Calculated properties

Ba4Ca3Sr2(100) surface (No. 12), 9.4 Å thin film / r2SCAN+SOC (remark: doubtful) / density of states within about 0.2 eV of the Fermi level: 1.647 states/eV per atom